Computed values

We ran r²SCAN on rhombohedral Sr3Ca3SnS8 [R-3m, rhombohedral] (-1.5% [11-20] uniaxial strain) and found that its lattice constant a is 8.163 Å, its lattice constant c is 20.57 Å, its density is 3.212 g/cm³, its mean distance to the nearest neighbour is 2.760 Å, its shortest distance from S to its first shell of neighbours is 2.612 Å and its longest distance from S to its first shell of neighbours is 2.988 Å.
When TaNbN [P4/nmm] is calculated with GGA-PBEsol, the volume is 12.8 Å³/atom.